Computed values

Compound & System & Functional & Remark & Single-atom spring constant k_max along the stiffest direction with all other atoms clamped [eV/Å²] & on-site IFC (intermediate axis, other atoms fixed) [eV/Å²] & Smallest eigenvalue of the on-site force-constant matrix with all other atoms held fixed [eV/Å²] & Harmonic zero-point energy difference (H minus D) [meV] \\
\hline
cuprite Cu2O & H–N defect pair (H_{i}–N_{O}), charge 0, Cs symmetry, atom: the defect's H, with 1 N and 2 Cu as neighbours & DFT (r2SCAN) & the structure may be metastable in r2SCAN & 30.9 & 2.82 & 1.98 & 79 \\